Q: What does DFT-r2SCAN give for As$_2$Cs$_3$F$_9$ in P$\bar{3}$m1, No. 164?
A: The energy separation between the two highest valence bands is 2.80 eV.

Task: estimate the r2SCAN+rVV10 result for C$_{18}$H$_{26}$F$_{12}$HgN$_2$P$_2$S$_2$ in P$\bar{1}$, No. 2.
Answer: mean atomic volume 9.7 Å^3/atom

Task: estimate the DFT-r2SCAN result for C$_3$N$_2$Zr$_8$ in C2/m, No. 12.
Answer: ⟨V$_{Bader}$⟩(Zr) 16.6 Å3, ⟨V$_{Bader}$⟩(C) 14.9 Å3 and ⟨V$_{Bader}$⟩(N) 13.0 Å3

Task: estimate the DFT-r2SCAN result for S$_3$TaTi in P2$_1$/m, No. 11.
Answer: V$_{zz}$(Ti) -3.42 ×10²¹ V/m², η of the EFG at Ti 0.31, Ti NQCC (absolute value) 20.4 MHz, max. NQR freq. (Ti) 4.33 MHz, V$_{zz}$(Ta) 11.1 ×10²¹ V/m² and η of the EFG at Ta 0.94

Task: estimate the DFT-r2SCAN result for Ni$_2$SnTe in P$\bar{6}$m2, No. 187.
Answer: nearest-neighbour spacing d(Ni–Ni) 2.58 Å, Ni–Sn nearest-neighbor distance 2.62 Å and Ni–Te nearest-neighbor distance 2.62 Å

Task: estimate the DFT-HSE06 result for F$_8$PtRb$_2$ in C2/m, No. 12.
Answer: theoretical minimum direct band gap 1.64 eV

Task: estimate the DFT-r2SCAN result for F$_8$HgLi$_2$Rb$_3$ in P$\bar{3}$m1, No. 164.
Answer: m(Hg) 0.22 Bohr magnetons

Task: estimate the r2SCAN+U result for CrHfO$_6$Ti in P4$_2$nm, No. 102.
Answer: V$_{zz}$(Cr) -8.54 ×10²¹ V/m², η of the EFG at Cr 0.26, Cr NQCC (absolute value) 31.0 MHz, max. NQR freq. (Cr) 15.7 MHz, V$_{zz}$(Hf) 17.5 ×10²¹ V/m² and η of the EFG at Hf 0.04

Task: estimate the r2SCAN+rVV10 result for Bi$_2$GaLa$_7$N$_2$ in I4/mmm, No. 139.
Answer: volume-specific absorption cross-section σ$_{abs}$/V of a small sphere in H₂O (400–700 nm) 17 μm²/μm³ and volume-specific absorption cross-section σ$_{abs}$/V of a small sphere in H₂O (700–1350 nm) 8.5 μm²/μm³

Q: What does DFT-r2SCAN give for CsMg4Pb2 in R-3m?
A: The average Cs Bader charge is 0.70 e, the average Mg Bader charge is 1.19 e and the average Pb Bader charge is -2.74 e.

Task: estimate the DFT-HSE06 result for H$_3$P$_{11}$ in Cm, No. 8.
Answer: theoretical band gap E$_g$ 2.08 eV

Task: estimate the DFT-r2SCAN result for SrMoO4 in Cmcm.
Answer: Mo–O nearest-neighbor distance 1.77 Å and Sr–O nearest-neighbor distance 2.50 Å